r2SCAN gives trigonal Cr2Cd2C (chromium cadmium carbide) (#164) a D_calc of 7.66 g/cm³, an energy above the convex hull of competing phases of 37 meV/atom, a cohesive energy of 3.31 eV/atom and a N(EF) of 0.34 per eV per atom.

r2SCAN predicts that AlAsO4 (P3121) has a D_calc of 3.33 g/cm³, an energy above the convex hull of competing phases of -91 meV/atom and a cohesive energy of 5.15 eV/atom. As measured, it has a density of 3.359 g/cm³ (trigonal).

r2SCAN+U predicts that monoclinic V2MoO5 (vanadium molybdenum oxide) (#15) has a D_calc of 5.43 g/cm³, an energy above the convex hull of competing phases of 21 meV/atom and a N(EF) of 0.13 per eV per atom.

r2SCAN gives rhombohedral IO6Si3 (#166) a D_calc of 2.94 g/cm³, an energy above the convex hull of competing phases of 21 meV/atom and a cohesive energy of 5.93 eV/atom.

r2SCAN gives Sr2Lu2O5 (P21/m) a D_calc of 7.48 g/cm³ and a cohesive energy of 6.38 eV/atom.

r2SCAN+rVV10 predicts that TeSeO (P21) has a D_calc of 5.55 g/cm³ and an energy above the convex hull of competing phases of 23 meV/atom.

r2SCAN+U predicts that monoclinic BFe3K4O8 (#9) has a D_calc of 3.40 g/cm³ and an energy above the convex hull of competing phases of 97 meV/atom.

r2SCAN predicts that hexagonal Ga5C4 (gallium carbide) (#194) has a D_calc of 5.91 g/cm³, an energy above the convex hull of competing phases of 526 meV/atom, a cohesive energy of 4.44 eV/atom and a N(EF) of 0.21 per eV per atom.

r2SCAN+rVV10 predicts that Na3VH6 (P21/c) has a D_calc of 1.81 g/cm³, an energy above the convex hull of competing phases of 67 meV/atom and a cohesive energy of 2.44 eV/atom.

r2SCAN predicts that hexagonal Th8PaNi18Ir27 intermetallic (#191) has a D_calc of 16.06 g/cm³, an energy above the convex hull of competing phases of 11 meV/atom, a cohesive energy of 6.68 eV/atom and a N(EF) of 0.66 per eV per atom.

r2SCAN gives monoclinic FKMnMoO4 (#15) a D_calc of 3.67 g/cm³, an energy above the convex hull of competing phases of -14 meV/atom and a cohesive energy of 5.13 eV/atom.

r2SCAN predicts that Ba3YN3 (C2/m) has a D_calc of 4.52 g/cm³, an energy above the convex hull of competing phases of 115 meV/atom, a cohesive energy of 4.41 eV/atom and a N(EF) of 0.42 per eV per atom.